| compound | symmetry | theory | density of states within about 0.2 eV of the Fermi level [states/eV per atom] |
|---|---|---|---|
| In2SbSe | No. 123 | HISS | 0.272 |